crystal, symmetry, system, theory, remark, result
Ba1 Bi4 Br2 O6, #139, "neutral Bi-site vacancy (V(Bi)) (site 2 of 2), supercell of 26 atoms", rVV10, -, DOS near EF (about ±0.4 eV) 0.486 states/eV per atom
titanium iridium oxide (Ti3IrO), #63, "Mn-on-Ir substitution (Mn(Ir)), sublattice concentration 1/6", HSE12+SOC, -, DOS near EF (about ±0.4 eV) 0.337 states/eV per atom
Sc3Sb2Te, C2/c, -, SOGGA, -, DOS near EF (about ±0.4 eV) 0.447 states/eV per atom
HfRhCoGa, F-43m, -, OFR2, -, DOS near EF (about ±0.4 eV) 0.354 states/eV per atom; degree of spin polarisation around EF 66.68 %; maximum site-projected spin moment 0.964 Bohr magnetons
NbWSe2Te2, P3m1, -, GGA-PBEsol, -, DOS near EF (about ±0.4 eV) 0.476 states/eV per atom
Pt2AgGa2 intermetallic, #127, "neutral Pt-site vacancy (V(Pt)), supercell of 30 atoms", GGA-PBEsol, -, DOS near EF (about ±0.4 eV) 0.258 states/eV per atom
Pt2Ni3Al5 intermetallic, #123, "neutral Ni-site vacancy (V(Ni)) (8-fold site), supercell of 40 atoms", vdW-DF2, -, DOS near EF (about ±0.4 eV) 0.391 states/eV per atom
BaCaMg intermetallic, #12, "Zr-on-Ca substitution (Zr(Ca)), sublattice concentration 1/12", GGA-PBEsol, -, DOS near EF (about ±0.4 eV) 1.279 states/eV per atom
TiAgAl2, I-4m2, "neutral Ti vacancy, 36-atom cell", r2SCAN+D3(BJ)-ATM, -, DOS near EF (about ±0.4 eV) 0.725 states/eV per atom
CaMgAg4 intermetallic, #216, "Li-on-Mg substitution (Li(Mg)), sublattice concentration 1/4", GGA-PBEsol, -, DOS near EF (about ±0.4 eV) 0.464 states/eV per atom
yttrium silicide (Y3Si2), #127, "La-on-Y substitution (La(Y)) (4-fold site), sublattice concentration 1/18", LDA, -, DOS near EF (about ±0.4 eV) 0.855 states/eV per atom
titanium gold carbide (Ti3AuC), #221, "B-on-C substitution (B(C)), sublattice concentration 1/8", GGA-PBEsol, -, DOS near EF (about ±0.4 eV) 0.674 states/eV per atom
Ag7Sn intermetallic, #225, "Ge-on-Sn substitution (Ge(Sn)), sublattice concentration 1/4", optB86b-vdW, doubtful, DOS near EF (about ±0.4 eV) 0.302 states/eV per atom
Cu1 Ga1 Mg3 Y3 Zn1, #143, -, WC, -, DOS near EF (about ±0.4 eV) 0.780 states/eV per atom
tantalum palladium selenide (Ta2PdSe6), #12, "Cl-on-Se substitution (Cl(Se)) (site 3 of 3), sublattice concentration 1/30", r2SCAN+D3(BJ), -, DOS near EF (about ±0.4 eV) 0.168 states/eV per atom
Sc3Cu intermetallic, #71, "neutral Sc self-interstitial (Sc(i)), supercell of 36 atoms", HSE, -, DOS near EF (about ±0.4 eV) 0.795 states/eV per atom
titanium molybdenum nitride (TiMo7N8), #187, -, LDA, -, DOS near EF (about ±0.4 eV) 0.421 states/eV per atom
La2AgCu3, Fmmm, -, GGA-PBEsol, -, DOS near EF (about ±0.4 eV) 0.674 states/eV per atom
SnGe4C, I-4m2, -, r²SCAN, -, DOS near EF (about ±0.4 eV) 0.182 states/eV per atom
Pt2Sn3 intermetallic, #194, -, WC, -, DOS near EF (about ±0.4 eV) 0.337 states/eV per atom
Fe2Pt3Ni4 intermetallic, #12, -, GGA-PBEsol, -, DOS near EF (about ±0.4 eV) 1.046 states/eV per atom; degree of spin polarisation around EF -39.34 %; G_VRH 96.23 GPa; polycrystalline Young's modulus (Hill) 253.9 GPa; highest Gamma-point phonon wavenumber of the calculated cell 254.0 cm^-1; maximum site-projected spin moment 2.878 Bohr magnetons
ZrAgPdSn intermetallic, #216, -, rVV10, -, DOS near EF (about ±0.4 eV) 0.425 states/eV per atom
SrNi2Zn3 intermetallic, #191, "Pt-on-Ni substitution (Pt(Ni)), sublattice concentration 1/12", HSE, -, DOS near EF (about ±0.4 eV) 0.382 states/eV per atom
AgCu intermetallic, #166, -, GGA-PBEsol, -, DOS near EF (about ±0.4 eV) 0.304 states/eV per atom
Y3ZnAl2 intermetallic, #123, -, r2SCAN+rVV10, -, DOS near EF (about ±0.4 eV) 0.515 states/eV per atom
TaVAl, Imma, "neutral Ta-on-V antisite, 36-atom cell", r2SCAN+SOC, -, DOS near EF (about ±0.4 eV) 0.739 states/eV per atom
Zr3NbC4, Cmmm, "B substituting for C (next to 2 Nb and 4 Zr), 6.25% B", GGA-PBEsol, -, DOS near EF (about ±0.4 eV) 0.241 states/eV per atom
Co3 Ge2 Si2, #8, -, GGA-PBEsol, -, DOS near EF (about ±0.4 eV) 0.783 states/eV per atom; highest Gamma-point phonon wavenumber of the calculated cell 392.4 cm^-1
Ti4Ir3 intermetallic, #2, "neutral Ir-site vacancy (V(Ir)) (site 3 of 3), supercell of 28 atoms", HISS, -, DOS near EF (about ±0.4 eV) 0.403 states/eV per atom
Ru3Pt intermetallic, #194, "Mn-on-Ru substitution (Mn(Ru)), doped with 8.33% manganese", HSE, -, DOS near EF (about ±0.4 eV) 0.709 states/eV per atom; degree of spin polarisation around EF -2.87 %; total magnetic moment per cell 1.14 Bohr magnetons; maximum site-projected spin moment 4.055 Bohr magnetons
hafnium vanadium germanide (Hf3V2Ge3), #193, "Ta-on-Hf substitution (Ta(Hf)), sublattice concentration 1/12", BLYP, -, DOS near EF (about ±0.4 eV) 0.649 states/eV per atom
Hf3Co3Ga intermetallic, #63, "neutral Hf-site vacancy (V(Hf)) (6-fold site), supercell of 42 atoms", r²SCAN, -, DOS near EF (about ±0.4 eV) 0.758 states/eV per atom